Computed values

HSE06 gives Al on S's site in free-standing monolayer 2H-WS2 (remark: the spin is unsure; such sites, shapes and spins missed their lab check) a net magnetic moment from spin at q = -1 of 2 μ_B. ωB97M-V//ωB97X-D3(BJ) predicts that gaseous IrO2Br (name: bromodioxoiridium) (remark: not checked against measurements; unsure, as CCSD(T) disagrees) has an electron affinity at the fixed neutral geometry of 2.34 eV. r2SCAN+rVV10//rev-vdW-DF2 predicts that the reaction MoCp(CO)2* → MoCp(CO)* + CO* on Mo(110) (remark: this method puts whole depositions too far uphill; close to its periodic image, so may depend on the cell's size) has a reaction energy at infinite separation of the adsorbed species of 0.76 eV. LAK on r2SCAN geometries gives an O atom (bonded to 1 Ga and 3 Zn; 3.69 Å from the defect) at an O vacancy holding one H (charge +1; as H on metal; the missing O was bonded to 4 Zn; nearest metals Zn at 1.8 Å, Zn at 1.9 Å, Zn at 1.9 Å, Zn at 2.7 Å and Ga at 3.8 Å) in amorphous Ga-Zn oxide (Ga:Zn = 1:5) (remark: such values missed their lab check; a learned potential made the glass) an electric quadrupole coupling constant C_Q of the O-17 nucleus of -2.43 MHz. DD-PBE0 on HSE06 geometries predicts that the B–B complex (BSi–BSi) in β-Si₃N₄ (charge -1, spin 1/2, about Cs symmetry, nucleus: N with 2 B at 1.71 to 1.73 Å and 1 Si at 1.81 Å, with the most spin) has a ¹⁴N isotropic hyperfine coupling constant of 36.8 MHz, a nitrogen-14 anisotropic hyperfine parameter (A∥ − a)/2 of 40.0 MHz, a ¹⁴N nuclear quadrupole coupling constant of 3.48 MHz and a spin density integrated over the atom's Voronoi cell of 0.823 electrons. HSE06-D3(BJ)//r2SCAN+rVV10 predicts that the reaction O-[C3H9Si]* + Hf(NMe2)4 → O-Hf(NMe2)3* + [C3H9Si]NMe2 (Hf(NMe2)4 = tetrakis(dimethylamido)hafnium) at a full inhibitor layer of hexamethyldisilazane (bound by SiMe3(NHSiMe3) + H* → SiC3H9* + SiC3H11N; 2.5 per nm²), less one molecule per cell, on a-HfO₂ slab with 6.7 surface OH per nm² (surface cell area 1.19 nm²) (remark: not checked against measurements; one patch of a glass that a learned potential made; other bonds change too) has a reaction energy from the separated reactants to the adsorbed products of -1.72 eV and a ΔE_r for non-interacting reactants going to non-interacting products of -0.68 eV. ωB97M-V//r2SCAN+rVV10 predicts that the reaction O-H* + MoOCl4 → O-MoOCl3* + HCl on amorphous MoO₃ with 4.1 OH/nm² (model of the native oxide on Mo) (surface cell area 1.46 nm²) (remark: not checked against measurements; one patch of a glass that a learned potential made) has a ΔE_r for non-interacting reactants going to non-interacting products of -0.23 eV. r2SCAN-D4//ωB97X-D3(BJ) predicts that the gas-phase dissociative electron attachment e⁻ + Ru(allyl)Cl(CO)3 → RuCl(CO)3⁻ + allyl (remark: not checked against measurements) has a thermochemical onset at 0 K of -0.52 eV. BEEF-vdW on rescaled rev-vdW-DF2 geometries predicts that Hf in place of one Cu atom 2.5 Å below the Cu(110) surface (remark: the same calculation in rev-vdW-DF2 missed its lab check on pure metals) has a substitutional energy of Hf at the Cu site (μ_Hf and μ_Cu from the pure solids) of 0.06 eV and an energy of the impurity at this site relative to the same kind of site 3.7 Å deep (negative means more stable here) of -0.29 eV. rev-vdW-DF2//r2SCAN+rVV10 predicts that tetrakis(ethylmethylamido)hafnium adsorbed on amorphous WO₃ with an OH density of 4.1 nm⁻², as a model of native W oxide (surface cell area 1.46 nm²) (remark: not checked against measurements; one patch of a glass that a learned potential made) has a molecular ΔE_ads (negative for binding) of -1.57 eV. r2SCAN predicts that the 24 In atoms in amorphous InGaZnO₄ quenched at 3 K/ps (pristine structure from quench run 7) (remark: such values missed their lab check, which had only other elements; a learned potential made the glass) has an absolute indium-115 quadrupolar coupling C_Q averaged over all indium atoms of 181 MHz, a magnitude of the ¹¹⁵In quadrupole coupling constant C_Q averaged over the 9 atoms with 5 O nearest neighbors of 170 MHz and a magnitude of the ¹¹⁵In quadrupole coupling constant C_Q averaged over the 13 atoms with 6 O nearest neighbors of 183 MHz. HSE06 gives La replacing Ti in the TiN(001)/m-HfO₂(010)/TiN(001) stack with 3.7 additional O per square nanometre (outermost electrode layer at interface 1, site coordinated by 5 N + 1 O, 9.4×10¹³ cm⁻²) (remark: one site in one model; a hybrid's energy for a metal is a doubtful reference; not checked against measurements) a ΔE_f at the electrode Fermi energy (reference states: dhcp-La, hcp-Ti) of 1.65 eV.